At the r²SCAN shifted to the HSE06 gap level, Cs2RbCd2F7 (#139) shows a direct optical absorption onset E_onset at 1 μm⁻¹ of 7.02 eV, a calculated absorption edge offset above Eg of 1.30 eV, a direct optical absorption onset E_onset at 10 μm⁻¹ of 7.51 eV, a direct absorption coefficient at 589 nm of 0.00 per μm and an ideal solar cell efficiency for a 0.5 μm thick absorber with direct absorption only of 0.0 %. According to r²SCAN+rVV10 shifted to the HSE06 gap, C4H6O3 (#14) has a direct optical absorption onset E_onset at 1 μm⁻¹ of 6.52 eV, a calculated absorption edge offset above Eg of 0.24 eV, a direct optical absorption onset E_onset at 10 μm⁻¹ of 6.75 eV, a direct absorption coefficient at 589 nm of 0.00 per μm and an ideal solar cell efficiency for a 0.5 μm thick absorber with direct absorption only of 0.0 %. According to r²SCAN+rVV10 shifted to the HSE06 gap, CsInGa2Cl8 (P-3) has a direct optical absorption onset E_onset at 1 μm⁻¹ of 4.51 eV, a calculated absorption edge offset above Eg of 0.03 eV, a direct optical absorption onset E_onset at 10 μm⁻¹ of 4.82 eV, a direct absorption coefficient at 589 nm of 0.00 per μm and an ideal solar cell efficiency for a 0.5 μm thick absorber with direct absorption only of 0.0 %. At the r²SCAN+U shifted to the HSE06 gap level, Mn4SnH2Si4B2O18 (P-1) shows a direct optical absorption onset E_onset at 1 μm⁻¹ of 5.31 eV, a calculated absorption edge offset above Eg of 0.78 eV, a direct optical absorption onset E_onset at 10 μm⁻¹ of 7.07 eV, a direct absorption coefficient at 589 nm of 0.00 per μm and an ideal solar cell efficiency for a 0.5 μm thick absorber with direct absorption only of 0.0 %.